Calculated properties

When Cd2Re2O7 (space group Fd-3m) is calculated with revTPSS, the spin moment per Re atom is 0.00 μ_B.